| Compound | Case | Theory | Remark | Energy barrier measured from the isolated adsorbed reactants [eV] |
|---|---|---|---|---|
| c-[C(CHCH)CHCHCHCHCH]* + O* → c-[C(CHCH)CCHCHCHCH]* + OH* on Ru(10-15) | - | r2SCAN+rVV10//rev-vdW-DF2 | the same calculation in rev-vdW-DF2 missed its lab check | 1.72 |
| step MoO2I2* + H* → MoO2I* + HI* on Mo(110) with a preadsorbed H coverage of 10.7 nm⁻² | 1.12 nm² surface supercell | r2SCAN+rVV10//rev-vdW-DF2 | the same calculation in rev-vdW-DF2 missed its lab check on clean surfaces' barriers; it may split as it lands; only an estimate, as no saddle converged | 2.61 |